MgZn4CdHg4Se4Te6 [P1]
functional: HSE06 hybrid DFT
remark: doubtful: it includes the strain energy of another functional's geometry
excess enthalpy over a mechanical mixture of P1 Zn₂CdHg₂Se₂Te₃ and P1 MgZn₂Hg₂Se₂Te₃: -2.716 meV/atom